Simulation summary

When Cu1 K3 O2 [P42/mnm] is calculated with DFT (r2SCAN), the theoretical lowest direct bandgap is 2.09 eV.

When In6 O12 Ru1 [R-3] is calculated with DFT (r2SCAN), the density is 7.02 g/cc, the energy relative to competing phases is 39 meV/atom and the cohesive energy E_c is 4.50 eV/atom.

When Mo1 O8 P2 [C2] (element: Li) is calculated with r2SCAN+U, the average binding energy of interstitial Li is 2.86 eV/atom, the average lithium insertion voltage is 2.86 V, the volume expansion upon Li insertion is 4.0 %, the incorporated Li content x (atoms/f.u.) is 1 and the energy above competing phases after full Li insertion is 138 meV/atom.

We ran DFT (r2SCAN) on Mn2 S1 Se1 [P-6m2] (transition: Néel) and found that its magnetic disordering energy is 90 meV per spin, its ratio of spin-disordered to spin-ordered local moment magnitude is 101 % and its pressure of the spin-disordered paramagnetic state relative to the magnetically ordered state is 1.7 GPa.